{"compound": "La2Rh2Al", "space_group": "C2/c", "method": "DFT (PBEsol)", "volume [Å³ per atom]": 21.5}
{"compound": "WSe2 doped to 10^17.1 cm⁻³ with niobium, grown at 1100 °C in 10^−3.5 bar of hydrogen with the anion chemical potential a fraction 0.3 of the way from the anion-poor to the anion-rich limit, and subsequently annealed at 425 °C", "method": "Our DFT code (r2SCAN)", "log₁₀(p/cm⁻³)": 17.02, "thermal ionisation energy of the acceptor [eV]": 0.0823, "decimal logarithm of the solubility in atoms per cubic centimetre": 21.08, "chemical-potential supersaturation [eV]": -1.66}
{"compound": "Cu7Ga", "space_group": "Fm-3m", "method": "r2SCAN meta-GGA", "ΔEf [eV/atom]": -0.05}
{"compound": "NaYGa2Br6", "space_group": "P21/c", "method": "HSE06 hybrid DFT", "computed Eg [eV]": 4.06}
{"compound": "Ca5Pt2Sb", "space_group": "I4/mcm", "system": "interstitial H", "method": "r2SCAN meta-GGA", "H–host binding energy for a single guest atom [eV]": 0.94, "relaxation volume of one H interstitial [Å^3]": -5.2, "H-induced change in net cell magnetic moment (one atom added) [μ_B]": 0.00}
{"compound": "Si: the Si(001) surface with 2 C and 1 O added, structure c2a969", "method": "Our DFT code (PBEsol)", "energy relative to the initial configuration [eV]": -0.07}
{"compound": "H2N–Si(μ-O)Si(O)–OH dimer subjected to −1% strain", "method": "r2SCAN ΔSCF with a full core hole", "left-atom Si 2p core level shift [eV]": 1.36, "Si 2p chemical shift for the right-hand atom [eV]": 2.15}
{"compound": "cubic GaN doped with magnesium to a concentration of 10^15.8 cm⁻³ and annealed at 900 °C after growth at 900 °C, anion share 1 and a hydrogen pressure of 10^0 bar", "method": "HSE (33% exact exchange)", "remark": "hydrogen from H2 or its compound with the anion, whichever gives it the lower chemical potential", "thermal ionisation energy of the acceptor [eV]": 0.351}
{"compound": "0.7 µm of AlP, doped to 1e15 cm⁻³", "method": "VASP (mBJ)", "remark": "an upper limit", "log10(J_tunnel) at VBR [A/cm²]": -20}
{"compound": "ThCBr", "space_group": "C2/m", "method": "HSE06 hybrid DFT", "computed Eg [eV]": 0.00}
{"compound": "NaGaCl2", "space_group": "Cmcm", "system": "(010) slab", "method": "r2SCAN+rVV10", "VBM depth below vacuum [eV]": 5.15}
{"compound": "CePdBi2", "space_group": "P4/nmm", "method": "r2SCAN meta-GGA", "volume [Å³ per atom]": 26.7}
{"compound": "550 °C-annealed GaAs with a GaP content of 20% and beryllium doping of 10^17.23 cm⁻³ (growth conditions: 650 °C, anion share 0.57, 10^−1 bar hydrogen)", "method": "Our DFT code (r2SCAN)", "thermal ionisation energy of the acceptor [eV]": 0.0240, "chemical-potential supersaturation [eV]": -1.11}
{"compound": "γ-TiAl", "method": "DFT (PBE)", "density [g/cm3]": 3.83, "energy above the lowest-energy combination of other phases [meV atom⁻¹]": -26, "atomization energy per atom [eV/atom]": 4.76, "DOS(EF) [per eV per atom]": 0.90, "experiment": "TiAl (L1_0, P4/mmm): cohesive energy = 4.51 eV per atom; TiAl (γ, P4/mmm): density = 3.7 g/cm³"}
{"compound": "MgNiAs", "space_group": "Pnma", "method": "r2SCAN meta-GGA", "density [g/cm3]": 5.85, "energy above the lowest-energy combination of other phases [meV atom⁻¹]": 27, "atomization energy per atom [eV/atom]": 3.58, "DOS(EF) [per eV per atom]": 0.46}
{"compound": "CrB-type ZrSi", "method": "r2SCAN meta-GGA", "density [g/cm3]": 5.62, "energy above the lowest-energy combination of other phases [meV atom⁻¹]": -103, "atomization energy per atom [eV/atom]": 6.16, "DOS(EF) [per eV per atom]": 0.24, "experiment": "ZrSi (phase not stated): density = 5.56 g/cm³ (X-ray)"}